Computed values

the Mg-Hg-In compound MgHgIn₂ (space group P4/mmm) was studied in r2SCAN+rVV10, where its spin polarisation of the current, negative for the minority spin equals 0.00 %, its root-mean-square Fermi velocity equals 13.95 10⁵ m/s, its lowest plasma frequency of any direction equals 9.35 eV, its resistivity times mean free path equals 8.0 10⁻¹⁶ Ω m², its resistivity times mean free path, along the best axis equals 7.9 10⁻¹⁶ Ω m² and its resistivity times mean free path, along the worst axis equals 8.3 10⁻¹⁶ Ω m².
Within r2SCAN, the Zn-Al compound Zn₃Al (space group R3̄m) is found to have a spin polarisation of the current, negative for the minority spin of 0.00 %, a lowest plasma frequency of any direction of 7.52 eV, a highest plasma frequency of any direction of 8.06 eV, a resistivity times mean free path of 10.4 10⁻¹⁶ Ω m², a resistivity times mean free path, along the best axis of 10.2 10⁻¹⁶ Ω m² and a resistivity times mean free path, along the worst axis of 10.4 10⁻¹⁶ Ω m².
Within r2SCAN+rVV10, ScSe₂S (space group Cmcm) is found to have a spin polarisation of the current, negative for the minority spin of 0.00 %, a root-mean-square Fermi velocity of 17.17 10⁵ m/s, a lowest plasma frequency of any direction of 0.38 eV, a resistivity times mean free path of 15.7 10⁻¹⁶ Ω m², a resistivity times mean free path, along the best axis of 10.4 10⁻¹⁶ Ω m² and a plasma frequency along a of 8.94 eV.
Within r2SCAN+rVV10, BiSb₂Te (space group R3m) is found to have a spin polarisation of the current, negative for the minority spin of 0.00 %, a root-mean-square Fermi velocity of 12.26 10⁵ m/s, a lowest plasma frequency of any direction of 8.70 eV, a resistivity times mean free path of 8.2 10⁻¹⁶ Ω m², a resistivity times mean free path, along the best axis of 8.0 10⁻¹⁶ Ω m² and a resistivity times mean free path, along the worst axis of 8.4 10⁻¹⁶ Ω m².
Within r2SCAN+rVV10, TiGeTe (space group P4/nmm) is found to have a spin polarisation of the current, negative for the minority spin of 0.00 %, a root-mean-square Fermi velocity of 5.31 10⁵ m/s, a lowest plasma frequency of any direction of 1.13 eV, a resistivity times mean free path of 31.4 10⁻¹⁶ Ω m², a resistivity times mean free path, along the best axis of 22.5 10⁻¹⁶ Ω m² and a resistivity times mean free path, along the worst axis of 145.4 10⁻¹⁶ Ω m².
the titanium nickel phosphide Ti₃Ni₂₀P₆ (space group R3m) was studied in r2SCAN, where its spin polarisation of the current, negative for the minority spin equals 0.00 %, its lowest plasma frequency of any direction equals 1.33 eV, its highest plasma frequency of any direction equals 1.38 eV, its resistivity times mean free path equals 32.4 10⁻¹⁶ Ω m², its resistivity times mean free path, along the best axis equals 32.3 10⁻¹⁶ Ω m² and its resistivity times mean free path, along the worst axis equals 32.6 10⁻¹⁶ Ω m².
the Cu-Au-Zn compound CuAu₂Zn₃ (space group P3̄m1) was studied in r2SCAN, where its spin polarisation of the current, negative for the minority spin equals 0.00 %, its lowest plasma frequency of any direction equals 8.42 eV, its highest plasma frequency of any direction equals 8.95 eV, its resistivity times mean free path equals 8.9 10⁻¹⁶ Ω m², its resistivity times mean free path, along the best axis equals 8.6 10⁻¹⁶ Ω m² and its resistivity times mean free path, along the worst axis equals 9.4 10⁻¹⁶ Ω m².
Within r2SCAN+rVV10, Y2AsSe (space group P4/mmm) is found to have a spin polarisation of the current, negative for the minority spin of 0.00 %, a root-mean-square Fermi velocity of 8.40 10⁵ m/s, a lowest plasma frequency of any direction of 4.78 eV, a resistivity times mean free path of 17.9 10⁻¹⁶ Ω m², a resistivity times mean free path, along the best axis of 17.5 10⁻¹⁶ Ω m² and a resistivity times mean free path, along the worst axis of 18.1 10⁻¹⁶ Ω m².
YGe3 (space group Cmcm) was studied in r2SCAN+rVV10, where its spin polarisation of the current, negative for the minority spin equals 0.00 %, its root-mean-square Fermi velocity equals 8.48 10⁵ m/s, its lowest plasma frequency of any direction equals 2.80 eV, its resistivity times mean free path equals 16.7 10⁻¹⁶ Ω m², its resistivity times mean free path, along the best axis equals 12.4 10⁻¹⁶ Ω m² and its resistivity times mean free path, along the worst axis equals 40.8 10⁻¹⁶ Ω m².
the Cu-Ag-Zn compound CuAg₂Zn₃ (space group P4/mmm) was studied in r2SCAN, where its spin polarisation of the current, negative for the minority spin equals 0.00 %, its lowest plasma frequency of any direction equals 8.63 eV, its highest plasma frequency of any direction equals 9.07 eV, its resistivity times mean free path equals 8.7 10⁻¹⁶ Ω m², its resistivity times mean free path, along the best axis equals 8.2 10⁻¹⁶ Ω m² and its resistivity times mean free path, along the worst axis equals 9.7 10⁻¹⁶ Ω m².
Within r2SCAN+rVV10, LiIrSn4 (space group I4/mcm) is found to have a spin polarisation of the current, negative for the minority spin of 0.00 %, a root-mean-square Fermi velocity of 4.69 10⁵ m/s, a lowest plasma frequency of any direction of 1.86 eV, a resistivity times mean free path of 41.2 10⁻¹⁶ Ω m², a resistivity times mean free path, along the best axis of 22.6 10⁻¹⁶ Ω m² and a resistivity times mean free path, along the worst axis of 70.2 10⁻¹⁶ Ω m².
Y4RuGe8 (space group P-1) was studied in r2SCAN, where its spin polarisation of the current, negative for the minority spin equals 0.00 %, its lowest plasma frequency of any direction equals 1.74 eV, its highest plasma frequency of any direction equals 2.49 eV, its resistivity times mean free path equals 36.0 10⁻¹⁶ Ω m², its resistivity times mean free path, along the best axis equals 27.2 10⁻¹⁶ Ω m² and its resistivity times mean free path, along the worst axis equals 47.0 10⁻¹⁶ Ω m².
the Pd-Ga-Al compound Pd₂Ga₂Al (space group P3̄m1) was studied in r2SCAN, where its spin polarisation of the current, negative for the minority spin equals 0.00 %, its lowest plasma frequency of any direction equals 5.20 eV, its highest plasma frequency of any direction equals 6.15 eV, its resistivity times mean free path equals 14.5 10⁻¹⁶ Ω m², its resistivity times mean free path, along the best axis equals 13.3 10⁻¹⁶ Ω m² and its resistivity times mean free path, along the worst axis equals 17.7 10⁻¹⁶ Ω m².
the lithium titanium sulfide LiTi₃S₄ (space group P3̄m1) was studied in r2SCAN, where its spin polarisation of the current, negative for the minority spin equals 0.00 %, its lowest plasma frequency of any direction equals 1.22 eV, its highest plasma frequency of any direction equals 2.26 eV, its resistivity times mean free path equals 28.0 10⁻¹⁶ Ω m², its resistivity times mean free path, along the best axis equals 21.9 10⁻¹⁶ Ω m² and its resistivity times mean free path, along the worst axis equals 62.1 10⁻¹⁶ Ω m².
Within r2SCAN, the barium zinc silicide BaZnSi₅ (space group Pnma) is found to have a spin polarisation of the current, negative for the minority spin of 0.00 %, a lowest plasma frequency of any direction of 0.52 eV, a highest plasma frequency of any direction of 2.28 eV, a resistivity times mean free path of 99.9 10⁻¹⁶ Ω m², a resistivity times mean free path, along the best axis of 43.9 10⁻¹⁶ Ω m² and a resistivity times mean free path, along the worst axis of 593.5 10⁻¹⁶ Ω m².
Within r2SCAN, the Au-Zn-Al compound Au₄Zn₃Al (space group R3̄m) is found to have a spin polarisation of the current, negative for the minority spin of 0.00 %, a lowest plasma frequency of any direction of 8.84 eV, a highest plasma frequency of any direction of 9.04 eV, a resistivity times mean free path of 9.5 10⁻¹⁶ Ω m², a resistivity times mean free path, along the best axis of 9.3 10⁻¹⁶ Ω m² and a resistivity times mean free path, along the worst axis of 10.0 10⁻¹⁶ Ω m².
CaScTe2 (space group R-3m) was studied in r2SCAN, where its spin polarisation of the current, negative for the minority spin equals 0.00 %, its lowest plasma frequency of any direction equals 2.75 eV, its highest plasma frequency of any direction equals 3.79 eV, its resistivity times mean free path equals 20.2 10⁻¹⁶ Ω m², its resistivity times mean free path, along the best axis equals 17.2 10⁻¹⁶ Ω m² and its resistivity times mean free path, along the worst axis equals 31.4 10⁻¹⁶ Ω m².
Within r2SCAN+rVV10, Nb3O5F4 (space group C2/m) is found to have a spin polarisation of the current, negative for the minority spin of 0.00 %, a root-mean-square Fermi velocity of 4.24 10⁵ m/s, a lowest plasma frequency of any direction of 2.44 eV, a resistivity times mean free path of 24.3 10⁻¹⁶ Ω m², a resistivity times mean free path, along the best axis of 20.2 10⁻¹⁶ Ω m² and a resistivity times mean free path, along the worst axis of 31.4 10⁻¹⁶ Ω m².
the Au-Ga compound AuGa (space group Pnma) was studied in r2SCAN+rVV10, where its spin polarisation of the current, negative for the minority spin equals 0.00 %, its root-mean-square Fermi velocity equals 10.70 10⁵ m/s, its lowest plasma frequency of any direction equals 5.28 eV, its resistivity times mean free path equals 13.6 10⁻¹⁶ Ω m², its resistivity times mean free path, along the best axis equals 9.9 10⁻¹⁶ Ω m² and its resistivity times mean free path, along the worst axis equals 19.5 10⁻¹⁶ Ω m².
Within r2SCAN, tetragonal germanium phosphide (space group I4mm) is found to have a spin polarisation of the current, negative for the minority spin of 0.00 %, a lowest plasma frequency of any direction of 3.12 eV, a highest plasma frequency of any direction of 9.81 eV, a resistivity times mean free path of 11.2 10⁻¹⁶ Ω m², a resistivity times mean free path, along the best axis of 7.9 10⁻¹⁶ Ω m² and a resistivity times mean free path, along the worst axis of 64.7 10⁻¹⁶ Ω m².
A15 W₃Si was studied in r2SCAN, where its spin polarisation of the current, negative for the minority spin equals 0.00 %, its lowest plasma frequency of any direction equals 6.02 eV, its highest plasma frequency of any direction equals 6.02 eV, its resistivity times mean free path equals 10.0 10⁻¹⁶ Ω m², its resistivity times mean free path, along the best axis equals 10.0 10⁻¹⁶ Ω m² and its resistivity times mean free path, along the worst axis equals 10.0 10⁻¹⁶ Ω m².
Within r2SCAN, rock-salt SiC (space group Fm-3m) is found to have a spin polarisation of the current, negative for the minority spin of 0.00 %, a lowest plasma frequency of any direction of 2.80 eV, a highest plasma frequency of any direction of 2.80 eV, a resistivity times mean free path of 31.5 10⁻¹⁶ Ω m², a resistivity times mean free path, along the best axis of 31.5 10⁻¹⁶ Ω m² and a resistivity times mean free path, along the worst axis of 31.5 10⁻¹⁶ Ω m².
Within r2SCAN, LiAg2Sb (space group I4/mmm) is found to have a spin polarisation of the current, negative for the minority spin of 0.00 %, a lowest plasma frequency of any direction of 3.66 eV, a highest plasma frequency of any direction of 4.57 eV, a resistivity times mean free path of 24.5 10⁻¹⁶ Ω m², a resistivity times mean free path, along the best axis of 18.9 10⁻¹⁶ Ω m² and a resistivity times mean free path, along the worst axis of 28.8 10⁻¹⁶ Ω m².
the U-Ni compound UNi₃ (space group P6₃/mmc) was studied in r2SCAN, where its spin polarisation of the current, negative for the minority spin equals 21 %, its lowest plasma frequency of any direction equals 1.98 eV, its highest plasma frequency of any direction equals 2.90 eV, its resistivity times mean free path equals 17.1 10⁻¹⁶ Ω m², its resistivity times mean free path, along the best axis equals 11.4 10⁻¹⁶ Ω m² and its resistivity times mean free path, along the worst axis equals 22.7 10⁻¹⁶ Ω m².